When the (010) face of La$_3$FeAu (space group C2/m, monoclinic) (5.7 Å thick layer) is calculated with WC, the density of states within about 0.2 eV of the Fermi level is 0.966 states/eV per atom and the largest spin moment on one atom is 0.001 μB.
When a neutral vacant Cu site (site 3 of 6) in Cu$_{11}$Ga$_3$ (space group Pm, monoclinic) (28-atom simulation cell) is calculated with r²SCAN, the density of states within about 0.4 eV of the Fermi level is 0.296 states/eV per atom.
We ran HSE on the (010) face of Pd$_3$AgTe (space group P2$_1$/m, monoclinic) (7.1 Å thick layer) and found that its density of states within about 0.2 eV of the Fermi level is 0.314 states/eV per atom.
We ran sX-LDA on Bi replacing Ti in ilmenite NiTiO$_3$ (space group R-3, rhombohedral) (25% Bi doping) (remark: not the ground state) and found that its calculated widest gap near the Fermi level is 2.207 eV, its calculated gap between filled and empty levels is 1.185 eV, its net spin moment of the cell is 7 μB and its largest spin moment on one atom is 1.807 μB.
We ran r²SCAN on the (110) surface of Pt7Sn3 (space group C2/m) (7.6 Å film) and found that its density of states within about 0.2 eV of the Fermi level is 0.442 states/eV per atom.
When the (010) surface of LiCaGaN2 (space group P21/c) (6.9 Å film) is calculated with HSE, the ionization energy is 4.50 eV.
We ran BEEF-vdW on Hg replacing Tl (site 1 of 2) in CsRbTl$_2$I$_4$ (space group P2/m, monoclinic) (sublattice concentration 1/8) and found that its net spin moment of the cell is 1.002 μB and its largest spin moment on one atom is 0.313 μB.
When Hf$_4$Mn$_2$Ir$_4$NiPtAl$_4$ (space group I-42m, tetragonal) is calculated with vdW-DF3-opt1, the volume is 14.9 Å³/atom.
When Co$_2$NiCu$_2$ (space group R-3m, rhombohedral) is calculated with EAM (force field), the shear modulus (Hill average) is 63.44 GPa, the Young's modulus (Hill average) is 166.6 GPa, the elastic constant C11 is 263.2 GPa, the elastic constant C12 is 107.5 GPa, the elastic constant C13 is 80.66 GPa and the elastic constant C33 is 270.6 GPa.
When Pb replacing Fe in Cs$_4$KLiFe$_2$F$_{12}$ (space group R-3m, rhombohedral) (sublattice concentration 1/4) is calculated with DSH (remark: doubtful), the calculated widest gap near the Fermi level is 3.763 eV.
We ran r2SCAN+SOC on neutral He in an interstitial position in HfAuAl (space group P31m, trigonal) (27-atom simulation cell) and found that its density of states within about 0.4 eV of the Fermi level is 0.361 states/eV per atom.
We ran PET-OMat-S (machine-learned potential) on Ba$_2$V$_2$Ni$_2$As$_3$P (space group C2, monoclinic) and found that its transverse speed of sound in a polycrystal is 2.141 km/s and its elastic Debye temperature is 258.3 K.